DFT results

crystal & space group & case & functional & remark & maximum zone-center phonon frequency (no LO-TO splitting) [cm-1] \\
\hline
rhombohedral NaAgC2N2 & No. 166 & - & DFT (PBEsol) & without LO-TO splitting & 2205 \\
orthorhombic TiPt3Cu2 & No. 65 & - & HSE06 hybrid DFT & without LO-TO splitting & 244 \\
triclinic C36H30N4 & No. 2 & pressurized to 2 GPa & r²SCAN+D3(BJ) & without LO-TO splitting & 3263 \\
triclinic C9H7As3 & No. 2 & pressurized to 2 GPa & rVV10 & without LO-TO splitting & 3133 \\